r2SCAN ΔSCF run on amorphous In-Ga-Zn-O (In:Ga:Zn = 2:1:1), In atom (with a share of the trapped electrons; neighbours O at 2.16, 2.27, 2.35 and 2.45 Å; nearest metal In at 2.91 Å; 2.9 Å from the defect) at interstitial H (charge -1; as a hydroxyl; nearest metals Zn at 2.4 Å, Ga at 2.9 Å, In at 2.9 Å, In at 2.9 Å and In at 3.0 Å) (remark: not checked against measurements; a learned potential made the glass; it may ionize in a larger cell; metals trap two of the electrons, and in HSE06 such forms are almost never as stable as charge +1; without the cell's charged background, about 0.2 eV higher per unit of positive charge) finished: ΔE_B(In 3d) with respect to the pristine-film In average = -0.31 eV
harmonic transition-state theory on optB88-vdW//rev-vdW-DF2 run on the reaction Co(CH2CHCH2)* → Co* + CH2CHCH2* on Al/Co-terminated CoAl(110) (remark: the same calculation in rev-vdW-DF2 missed its lab check on barriers; the program warned about an electronic state; the saddle has no imaginary mode on a rigid slab) finished: lg(k_fwd/s⁻¹) at 200 °C = 4.4, lg(k_fwd/s⁻¹) at 300 °C = 5.7, lg(k_fwd/s⁻¹) at 400 °C = 6.6, log10 of the reverse rate coefficient in s⁻¹ per surface site at 300 °C, for unit coverages of the reacting species = 6.5
LAK on r2SCAN geometries run on amorphous In-Ga-Zn-O (In:Ga:Zn = 3:1:1), In atom (bonded to 6 O; 3.80 Å from the defect) at interstitial H (charge -1; as a hydroxyl; nearest metals In at 2.7 Å, In at 2.8 Å, In at 2.9 Å, Ga at 2.9 Å and Zn at 3.1 Å) (remark: such values missed their lab check, which had only other elements; a learned potential made the glass; it may ionize in a larger cell; metals trap two of the electrons, and in HSE06 such forms are almost never as stable as charge +1; includes a lasting rearrangement of the glass) finished: ¹¹⁵In NMR quadrupolar coupling parameter C_Q = 212 MHz
HSE06-D3//r2SCAN+rVV10 run on HfI4 bound to hydroxylated α-Al2O3(0001), areal density of bridging OH 15.3/nm², 0.73 intact molecules per nm² (remark: not checked against measurements) finished: adsorption energy E_ads (negative = exothermic) = -3.44 eV